Computed values

hybrid DFT (HSE06) gives the (100) surface plane of barium lead fluoride (Ba2PbF6) (Immm, orthorhombic) (film thickness 6.4 Å) an average nearest-neighbor distance of 2.541 Å, a slab thickness between the outermost nuclei of 4.133 Å and a minimum nearest-neighbour distance of 2.409 Å. DFT (r2SCAN) gives the (100) surface plane of yttrium scandium silicide (YScSi) (I4/mmm, tetragonal) (film thickness 8.3 Å) an average nearest-neighbor distance of 2.852 Å, a slab thickness between the outermost nuclei of 6.962 Å and a minimum nearest-neighbour distance of 2.712 Å. DFT-PBEsol predicts that the (100) surface plane of dysprosium copper arsenide (DyCuAs2) (P4/nmm, tetragonal) (film thickness 3.9 Å) has an average nearest-neighbor distance of 2.540 Å, a slab thickness between the outermost nuclei of 3.409 Å and a minimum nearest-neighbour distance of 2.380 Å. DFT (r2SCAN) gives the (100) surface of YTiIr2Al (I-4m2) (6.0 Å film) an average nearest-neighbor distance of 2.558 Å, a slab thickness between the outermost nuclei of 3.996 Å and a minimum nearest-neighbour distance of 2.391 Å. DFT (r2SCAN) predicts that the (10-10) surface plane of cobalt nickel tungsten phosphide (CoNiW2P4) (P-3m1, trigonal) (film thickness 8.6 Å) has an average nearest-neighbor distance of 2.283 Å, a slab thickness between the outermost nuclei of 7.802 Å and a minimum nearest-neighbour distance of 2.158 Å. hybrid DFT (HSE06) gives Mg4SeTe3 (11-20) (R3m, rhombohedral) (film thickness 11.2 Å) an average nearest-neighbor distance of 2.667 Å, a slab thickness between the outermost nuclei of 9.550 Å and a minimum nearest-neighbour distance of 2.482 Å. DFT-PBEsol gives a (100)-oriented film of Zr-Mn-Pt compound ZrMnPt2 (about 8 Å thick, with titanium in place of the outermost manganese) (remark: doubtful) an average nearest-neighbor distance of 2.681 Å, a geometric thickness (center to center of the outermost atoms) of 5.970 Å and a nearest-neighbour distance from a substitution site to the rest of the slab of 2.655 Å. hybrid DFT (HSE06) predicts that MgSe3TeZn3 (11-20) (R3m, rhombohedral) (film thickness 10.3 Å) has an average nearest-neighbor distance of 2.467 Å, a slab thickness between the outermost nuclei of 9.154 Å and a minimum nearest-neighbour distance of 2.391 Å.